DFT results

Formula & Case & Method & Remark & Length of the reacting H–Cl bond in the transition-state structure [angstrom] & Length of the reacting Mo–O bond in the transition-state structure [angstrom] & Length of the reacting O–H bond in the transition-state structure [angstrom] & Length of the reacting Mo–Cl bond in the transition-state structure [angstrom] \\
\hline
amorphous SiO$_{2}$ surface bearing 4.1 OH groups per nm² & reaction O-H* + MoCl5 → O-MoCl4* + HCl at a full inhibitor layer of acetic acid (bound by AcOH + OH* → C2H3O2* + H2O; 3.4 per nm²), cell footprint 1.45 nm² & r2SCAN+rVV10 & one patch of a glass that a learned potential made; the slab has a lower form & 1.45 & 2.06 & 1.34 & 2.66 \\